Computed values

InGaAs2 (P3m1), substitutional Pb on the Ga site, 1 in 9 / DFT-PBEsol (remark: doubtful) / net magnetic moment of the simulation cell (spin only): 0.265 μ_B / maximum spin magnetic moment on a single atom: 0.022 μ_B
InGaS2 (P63mc), substitutional Si on the Ga site, under +1.5% of biaxial strain in the (0001) plane, 12.5% Si / PBE+D3(BJ) (remark: doubtful) / net magnetic moment of the simulation cell (spin only): 0.000 μ_B / maximum spin magnetic moment on a single atom: 0.000 μ_B
tetragonal BaTiO3 (P4mm), neutral Ti-on-Ba antisite, 40-atom cell / WC (remark: doubtful: the moment doesn't fit the electron count, so bands are partly filled on this k-mesh) / net magnetic moment of the simulation cell (spin only): 0.901 μ_B / maximum spin magnetic moment on a single atom: 0.883 μ_B
Al2TeSe, substitutional Pb on the Al site (next to 1 Al and 3 Te) in a sheet, 1 in 18 / DFT-PBE (remark: doubtful: the moment doesn't fit the electron count, so bands are partly filled on this k-mesh) / net magnetic moment of the simulation cell (spin only): 0.500 μ_B / maximum spin magnetic moment on a single atom: 0.061 μ_B
cinnabar HgTe (P3121), V substituting for Hg, 1 in 12 / DFT-PBE / net magnetic moment of the simulation cell (spin only): 3 μ_B / maximum spin magnetic moment on a single atom: 2.361 μ_B
SiGe3N4O2 (P1), neutral Ge vacancy defect (site 1 of 3), 30-atom cell / DFT-PBEsol / net magnetic moment of the simulation cell (spin only): 4 μ_B / maximum spin magnetic moment on a single atom: 0.385 μ_B
BiSbSTe2, As substituting for Te (next to 3 Sb) in a sheet, 12.5% As / DFT-HSE06 (remark: doubtful: the k-mesh, or the interpolation on it, may be too coarse) / net magnetic moment of the simulation cell (spin only): 0.500 μ_B / maximum spin magnetic moment on a single atom: 0.080 μ_B
WMoSe2Te2 (P-6m2), substitutional P on the Se site, 12.5% P / HSEsol (remark: doubtful) / net magnetic moment of the simulation cell (spin only): 0.500 μ_B / maximum spin magnetic moment on a single atom: 0.050 μ_B
alpha-NaAlO2 (R-3m), neutral Na-on-Al antisite, under +1.2% of biaxial strain in the (0001) plane (on the ordered crystal's own axes), 28-atom cell / r2SCAN+rVV10 / net magnetic moment of the simulation cell (spin only): 2 μ_B / maximum spin magnetic moment on a single atom: 0.215 μ_B
RbScO2 (P63/mmc), Pb substituting for Sc, under -4.5% of biaxial strain in the (0001) plane, 1 in 8 / r2SCAN+rVV10 (remark: doubtful) / net magnetic moment of the simulation cell (spin only): 0.125 μ_B / maximum spin magnetic moment on a single atom: 0.020 μ_B
Ga2ScN3 (P63mc), substitutional Cd on the Ga site (site 1 of 2), 25% Cd / revPBE (remark: doubtful: a missing or small moment may come from starting with too little spin, or none) / net magnetic moment of the simulation cell (spin only): 0.000 μ_B / maximum spin magnetic moment on a single atom: 0.000 μ_B
lanthanum yttrium oxide (Cm), substitutional N on the O site (next to 1 La and 2 Y), 5.56% N / DFT-PBE / net magnetic moment of the simulation cell (spin only): 1 μ_B / maximum spin magnetic moment on a single atom: 0.477 μ_B